Calculated properties

Task: estimate the r2SCAN+rVV10 result for the reaction Cl* + H* → HCl(g) (recombinative desorption) at neighbouring atoms of two dimers in one row (Si-Cl and Si-H) on hydrogen-covered Si(001)-(2×1) surface, apart from the reaction site, with one antimony atom directly underneath that site (slab model with a 2.36 nm² lateral cell) (remark: not checked against measurements; its electronic state is in doubt).
Answer: reaction energy to the separated products 2.09 eV and energy needed to release the adsorbed product into the gas phase 0.12 eV